Simulation summary

compound  system  functional  remark  result
fluorinated rutile TiO$_2$(110) surface with 5.2 terminal and 5.2 bridging F atoms per nm²  etch step *TiF + HCl(g) → *TiF-Cl + H (on 1 O) (HCl splitting its H-Cl bond), A = 1.15 nm² per surface cell  HSE06-D3(BJ)//r2SCAN+rVV10  not checked against measurements; sensitive to the slab's thickness; the surface is metastable, as it has a lower form  adsorption energy before reaction (negative if bound) -0.25 eV; ΔE$_{rxn}$ (separated reactants → product) 1.22 eV
hydroxylated bixbyite In$_2$O$_3$(111) (3.4 bridging OH nm⁻²)  reaction O-SnMe3* + H2O → O-SnMe2(OH)* + CH4 (co-reactant's ligand exchange; following O-H* + SnMe4 → O-SnMe3* + CH4; the grafted Sn is bonded to one O of the surface), lateral cell area of 1.78 nm²  transition-state theory on r2SCAN+rVV10  this method missed its lab check on barriers; a higher saddle may lie on the way; the barrier may be largely the molecule's release from another site  log10 of the rate constant in s⁻¹ from the adsorbed state at 400 °C 0.7
amorphous In-Ga oxide (In:Ga = 1:2)  Ga atom (bonded to 4 O; 3.64 Å from the defect) at an O vacancy holding two H (charge 0; as two H on metals; the missing O was bonded to 3 Ga; nearest metals Ga at 1.9 Å, Ga at 2.3 Å, Ga at 2.7 Å, Ga at 3.0 Å and Ga at 3.3 Å)  r2SCAN  not checked against measurements; a learned potential made the glass; includes a lasting rearrangement of the glass; with the core hole its sign may differ  Ga 1s BE shift (initial state only) vs. mean Ga BE of the defect-free film -0.28 eV; Ga 1s binding energy shift without final-state effects, relative to the same atom in the absence of the defect -0.03 eV
the reaction Al(CH3CH(CH2)CH3)3I* + ZrI3* → Al(CH3CH(CH2)CH3)2I* + Zr(CH3CH(CH2)CH3)I3* on Al-terminated D023-ZrAl3(110)  -  harmonic transition-state theory on r2SCAN+rVV10//rev-vdW-DF2  the same calculation in rev-vdW-DF2 missed its lab check on barriers  log₁₀(k_−1/s⁻¹), reverse step, per site with θ = 1 for each reacting adsorbate, T = 300 °C -3.6
O vacancy with added NH near the interface of SiO2 on Si(001) (model 2)  0.2 Å into the a-SiO$_2$ from interface 1  HSE06  one site in one model; not checked against measurements  E$_{bind}$ (>0 = bound) relative to free NH•, charge 0 before and after 6.31 eV; energy released on binding a free NH radical, E$_F$ at the VBM of Si 6.31 eV; E$_b$ relative to an isolated NH radical (positive if bound), E$_F$ at midgap of Si 6.31 eV; E$_b$ (>0 bound, free NH radical reference) with E$_F$ at the CBM of Si 6.31 eV
InP (indium phosphide)  phosphorus vacancy defect next to a carbon dopant on a phosphorus site ($\mathrm{Vac_{P}}$–$\mathrm{C_{P}}$), charge +1, spin 1/2, about Cs symmetry, nucleus: In with 3 P at 2.53 to 2.54 Å, with the most spin  DD-PBE0 on HSE06 geometries  this charge is never the stable one; the isotropic part lacks core polarization  ¹¹⁵In isotropic hyperfine constant 531 MHz; anisotropic ¹¹⁵In hyperfine interaction constant b (A∥ = a + 2b) 71.6 MHz
clean Ti(0001) single-crystal surface  ordered monolayer of the carboxylic acid C11H5F17O2 (R-COOH → RCOO* + ½ H2, R = 1H,1H,2H,2H-perfluorodecyl), 1-molecule cell, 2.69 molecules/nm²  optB88-vdW on rev-vdW-DF2 geometries  not checked against measurements; r2SCAN+rVV10's magnetism here may be an artefact; a carboxylate has bent over, and binds through its carbon too; without spin, though the layer may be magnetic  grafting energy per molecule from the vapour onto the ungrafted surface (favourable when negative) -6.25 eV
amorphous Al$_2$O$_3$ on cubic bixbyite In$_2$O$_3$(001)  O atom (bonded to 2 Al at 1.85 to 2.01 Å and 2 In at 2.24 to 2.37 Å; 1.9 Å from the defect's centre; 0.4 Å into the amorphous Al2O3 from the interface) at an O vacancy (charge +2; 0.1 Å into the amorphous Al2O3 from the interface) in a stack  r2SCAN ΔSCF on HSE06 geometries  atoms' shifts narrowly missed their lab check; one small model of the interface; includes a wider rearrangement of the stack  O 1s core-level shift (CLS) referenced to the same atom in the defect-free cell 1.92 eV